1. Tc2P3, (100) film, about 10 Å thick: HSE12 density of states within about 0.2 eV of the Fermi energy 0.309 states/eV per atom
2. AgCu9 (Cmmm): MS-B86bl density of states within about 0.2 eV of the Fermi energy 0.302 states/eV per atom
3. Fe$_2$Co$_3$Ni$_2$ (R3m): r²SCAN density of states within about 0.2 eV of the Fermi energy 0.770 states/eV per atom, spin polarization near the Fermi level -66.32 %, maximum atom-resolved spin moment 2.891 Bohr magnetons
4. WIr2Al (P4/mmm): HSE06 density of states within about 0.2 eV of the Fermi energy 0.173 states/eV per atom, mean Fermi speed 10.86 10⁵ m/s